Calculated properties

According to PBEsol + Boltzmann transport with a constant mean free path, Mg3Au in No. 185 (geometry optimized at the r²SCAN level) (remark: not checked against measurements) has a transverse orbital magnetoresistance Δρ/ρ (averaged over three axes, with field times mean free path at 100 T nm) of 9.4 %, a transverse orbital magnetoresistance Δρ/ρ (averaged over three axes, with field times mean free path at 1000 T nm) of 120 %, a longitudinal orbital magnetoresistance Δρ/ρ (averaged over three axes, with field times mean free path at 100 T nm) of 5.2 % and a longitudinal orbital magnetoresistance Δρ/ρ (averaged over three axes, with field times mean free path at 1000 T nm) of 43 %.

According to rev-vdW-DF2, an ordered monolayer of the thiol C12H10S (R-SH → RS* + ½ H2, R = biphenyl-4-yl) on uncoated TiN(100) substrate (molecules packed at 3.74 per nm², 1 to a cell) has a mean number of bonds to the surface of 2 per molecule and a mean bond length from the molecule's S to the surface's Ti of 2.64 Å.

At the r²SCAN ΔSCF on r²SCAN+rVV10 geometries level, a Cl atom (bonded to Ga of the surface) of reacted SiHCl3 (split into Cl2HSi (on O and Zn) and Cl (on Ga)) on bare, unpassivated amorphous InGaZnO4 (surface coverage 0.86 nm⁻²) (remark: not checked against measurements; one small patch, and a learned potential made the glass; other products may be lower) shows a core-level Cl 2p3/2 binding-energy shift (relative to Cl bonded to Si in gaseous SiHCl3) of -1.87 eV, an initial-state part of the Cl 2p3/2 shift (relative to Cl bonded to Si in gaseous SiHCl3) of -0.58 eV and a final-state (screening) part of the Cl 2p3/2 shift (relative to Cl bonded to Si in gaseous SiHCl3) of -1.29 eV.

At the DFT-PBEsol level, off-center O_W in tungsten disilicide in No. 139 (remark: not checked against measurements) shows a formation energy relative to that of O's most stable site (extreme W-rich limit, where a native defect costs no energy) of 3.41 eV, a formation energy relative to that of O's most stable site (extreme Si-rich limit, where a native defect costs no energy) of 0.00 eV and a formation energy relative to that of O's most stable site (chemical potentials midway between their two extremes) of 0.00 eV.

At the DFT (r2SCAN) level, a Ru-on-Zr substitution (RuZr) in m-zirconia (ground-state configuration in each charge state) (remark: the supercell may bias an open shell's anisotropy; not checked against measurements) shows a lowest principal value of the elastic dipole (positive if it expands the crystal) (charge +1, Fermi level at the valence band top) of -12.9 eV, a middle principal value of the elastic dipole (positive if it expands the crystal) (charge +1, Fermi level at the valence band top) of -2.8 eV and a highest principal value of the elastic dipole (positive if it expands the crystal) (charge +1, Fermi level at the valence band top) of 3.4 eV.

At the LAK on r²SCAN geometries level, an O atom (bonded to 1 In and 2 Ga; to 2 In and 2 Ga without the defect; 3.04 Å from the defect) at an O vacancy (charge 0; the missing O was bonded to 1 In, 1 Ga and 2 Zn; nearest metals Zn at 1.6 Å, Ga at 1.8 Å, Zn at 1.8 Å, In at 2.9 Å and Zn at 3.4 Å) in amorphous mixed oxide of indium, gallium and zinc in the atomic proportions 2:1:2 (remark: such values missed their lab check; a learned potential made the glass) shows a quadrupole coupling C_Q of ¹⁷O of 4.33 MHz.

At the PBEsol on rescaled r²SCAN geometries level, a freestanding 0.63-nm-thick (100)-oriented thin film of molybdenum in No. 229 (4-atomic-layer-thick film) (remark: this method missed its lab check on elements' work functions) shows a work function of 3.94 eV.

According to r²SCAN with spin–orbit coupling + Boltzmann transport with a constant relaxation time, Mo2C in Pbcn (r2SCAN structure, axes a < c < b) (remark: the same calculation in r2SCAN missed its lab check on Hall coefficients for a constant mean free path) has an ordinary weak-field Hall coefficient at 295 K (negative if electron-like) (field along a) of -3.73 ×10⁻¹⁰ m³/C, an ordinary weak-field Hall coefficient at 295 K (negative if electron-like) (field along b) of -0.144 ×10⁻¹⁰ m³/C, an ordinary weak-field Hall coefficient at 295 K (negative if electron-like) (field along c) of -3.03 ×10⁻¹⁰ m³/C and an ordinary weak-field Hall coefficient at 295 K (negative if electron-like) (averaged over directions) of -2.30 ×10⁻¹⁰ m³/C.